DFT results

[HISS+SOC] Zn2NBr in #33, (1 0 0) surface, 9.3 Å film: conduction band minimum below the vacuum level = 3.30 eV
[HISS] Mo2SeTe3 in #8, two-dimensional crystal, 1 layer (remark: doubtful): conduction band minimum below the vacuum level = 3.98 eV
[mBEEF] Mg-Sn-Bi compound MgSnBi2 in #122, (1 1 0) surface, 14.2 Å film: conduction band minimum below the vacuum level = 4.41 eV
[HSE06] scandium titanium oxide Sc2TiO5 in #63, (0 0 1) surface, 10.0 Å film: conduction band minimum below the vacuum level = 3.13 eV
[PBEsol] UO2F2 (uranyl difluoride), F-site H (H_F) in a sheet, 1 in 14: conduction band minimum below the vacuum level = 6.50 eV
[PBEsol] FrAuI2Cl in #139, (1 0 0) surface, 8.1 Å film: conduction band minimum below the vacuum level = 4.65 eV
[r2SCAN+D4] Ga3TeSeS, two-dimensional crystal (remark: doubtful): conduction band minimum below the vacuum level = 3.53 eV
[PBEsol+D3(BJ)] MgCd3SSe3 in Cm, (010) surface, 8.5 Å film: conduction band minimum below the vacuum level = 4.18 eV
[HSE06] InGaAsSb in #17, (1 1 0) surface, 4.3 Å film: conduction band minimum below the vacuum level = 3.58 eV
[r2SCAN+D4] Hg2Zn3S4Se in #8, (0 1 0) surface, 7.9 Å film: conduction band minimum below the vacuum level = 4.24 eV
[WC] SnGe5S4Se8, two-dimensional crystal: conduction band minimum below the vacuum level = 5.53 eV
[r²SCAN] Ge6SiC in #8, (0 1 0) surface, 7.5 Å film: conduction band minimum below the vacuum level = 4.63 eV
[HISS] scandium chromium hydride Sc2CrH6 in #225, (1 1 1) surface, 11.2 Å film: conduction band minimum below the vacuum level = 1.75 eV
[HSE06] ScAsTe, (010)-oriented slab, about 8 Å thick (on the ordered crystal's own axes), with P for the outermost As: conduction band minimum below the vacuum level = 4.17 eV
[PBEsol] silver zinc indium selenide AgZnInSe3 in #8, (0 1 0) surface, 4.1 Å film: conduction band minimum below the vacuum level = 4.02 eV
[HSE06] corundum-type V2O3 in R-3c, (10-11) surface, 6.0 Å film: conduction band minimum below the vacuum level = 4.20 eV